According to r2SCAN+rVV10, β-HgS [F-43m] has a modulus of rigidity of 13 GPa and an elastic modulus (E) of 36 GPa.
At the r²SCAN level, Rh$_5$Y$_8$C$_{12}$ [C2/m] shows a modulus of rigidity of 62 GPa and an elastic modulus (E) of 159 GPa.
According to r²SCAN, Ta$_2$YN$_4$ [Cmcm] has a modulus of rigidity of 165 GPa and an elastic modulus (E) of 410 GPa.
At the r2SCAN+U level, W$_8$Lu$_7$BaO$_{32}$ [P1] shows a modulus of rigidity of 66 GPa and an elastic modulus (E) of 174 GPa.
According to r²SCAN, Sc3As2 [Pnma] has a modulus of rigidity of 58 GPa and an elastic modulus (E) of 144 GPa.
According to r²SCAN, La2ZrO5 [Pnma] has a modulus of rigidity of 53 GPa and an elastic modulus (E) of 139 GPa.
According to r2SCAN+rVV10, fluorite-type PtGa2 [Fm-3m] has a modulus of rigidity of 24 GPa and an elastic modulus (E) of 68 GPa.
According to r2SCAN+U, Ba16Mn7TiO32 [C2/m] has a modulus of rigidity of 56 GPa and an elastic modulus (E) of 143 GPa.